r2SCAN+rVV10 run on orthorhombic BiSbSe3 (space group Pnma) finished: volume = 28.0 Å³ per atom
DFT (r2SCAN) run on AgZr4S8 (space group F-43m) finished: plasma frequency = 2.05 eV, rms Fermi velocity = 3.48 ×10⁵ m/s, resistivity times mean free path = 41.4 ×10⁻¹⁶ Ω m²
DFT (r2SCAN) run on cubic ScMoMn4 (space group F-43m) finished: interband ε2 (3 eV) = 18, interband ε2 (5 eV) = 9.2
r2SCAN+U run on rhombohedral Li4Cu3CrO8 (space group R-3m) finished: formation energy = -1.55 eV per atom